| Crystal | Case | Method | Remark | Adsorption energy, defined as E(adsorbate/surface) − E(surface) − E(free adsorbate) [eV] |
|---|---|---|---|---|
| Al(NMe2)3 adsorbed on bare anatase TiO2(101) | coverage 0.86 per nm², intact | r²SCAN+rVV10 | not checked against measurements; the gap nearly closes, so it's sensitive to the cell and method; counts from the monomer, though the vapour can be largely dimers; at best metastable, as a reacted form is lower in r2SCAN+rVV10 | -3.17 |
| SiCl₄ on the aminated (001) surface of monoclinic HfO₂, carrying 3.8 bridging NH₂ and 3.8 bridging OH groups per nm² | adsorbed without dissociation, 0.95/nm² | RPA+rSE@PBEsol//r²SCAN+rVV10 | not checked against measurements; the surface is metastable, as it has a lower form | -1.35 |